{"formula": "PbZrSn2O7", "sg": "P21/m", "xc": "DFT-r2SCAN", "calculated lowest direct bandgap [eV]": 3.122}
{"formula": "Be2Cd3Se2Te3", "sg": "R3m", "xc": "HSEsol", "calculated VBM–CBM gap [eV]": 1.31}
{"formula": "NiAg6", "sg": "I4/mmm", "xc": "PBEsol+DMFT", "calculated VBM–CBM gap [eV]": 0.00}
{"formula": "CrRh4", "sg": "I4/m, no. 87", "case": "under biaxial strain of -3% in the (001) plane", "xc": "DFT-r2SCAN", "out-of-plane strain ε_⊥ for the (001) orientation [%]": 2.885}
{"formula": "cubic double perovskite Ba2YNbO6", "case": "under uniaxial strain of -0.5% in the [111] direction", "xc": "DFT-PBEsol", "softest optical mode frequency at q = 0 (negative if unstable) [cm⁻¹]": -104.7, "average ε_∞": 4.878, "static refractive index n(0) averaged over directions": 2.209, "birefringence Δn (n_e − n_o)": -0.001}
{"formula": "Y2Pt2In", "sg": "P4/mbm, no. 127", "xc": "r²SCAN+SOC", "V/N [Å3/atom]": 21.9}
{"formula": "SrCaF4", "sg": "P4/mmm, no. 123", "case": "(001) in-plane biaxial strain of -3%, no out-of-plane cell relaxation", "xc": "DFT-r2SCAN", "calculated lowest direct bandgap [eV]": 7.964}
{"formula": "MnRhAsO", "sg": "Pmmn, no. 59", "case": "+−+− spin arrangement", "xc": "WC", "total magnetic moment per atom [μB per atom]": 0.00}
{"formula": "InGa3NAs3", "sg": "P3m1, no. 156", "xc": "PET-OMat-S (machine-learned potential)", "formation enthalpy [eV/atom]": -0.04}
{"formula": "AgCoNi2", "sg": "Imm2", "xc": "PET-OMat-S (machine-learned potential)", "K_0 [GPa]": 160}
{"formula": "LaAgZn2", "sg": "Fm-3m, no. 225", "case": "keeping the ZrAgZn2 lattice", "xc": "DFT-PBEsol", "589 nm reflectivity [%]": 57.46, "index of refraction n for 589 nm light": 3.233, "imaginary refractive index (589 nm)": 3.533, "index of refraction n for 193 nm light": 2.045, "imaginary refractive index (193 nm)": 2.225}
{"formula": "SrAu4Sb4", "sg": "I4/m, no. 87", "xc": "DFT-r2SCAN", "DOS within ~0.2 eV of E_F [states/eV per atom]": 0.244}
{"formula": "ICl3", "sg": "P-1, no. 2", "xc": "HSE06+D3", "calculated VBM–CBM gap [eV]": 2.92}
{"formula": "CdMn2O4", "sg": "Imma, no. 74", "xc": "HSE03", "remark": "without LO-TO splitting", "highest optical phonon frequency at Γ [cm⁻¹]": 648}
{"formula": "Mg2Be4Se3Te3", "sg": "P3m1, no. 156", "case": "keeping the Cd2Be4Se3Te3 lattice", "xc": "rSCAN", "hole effective mass (harmonic mean over directions) [m₀]": 0.476}
{"formula": "BeLi2SiTe4", "sg": "I-42m, no. 121", "xc": "DFT-HSE06", "calculated lowest direct bandgap [eV]": 1.556}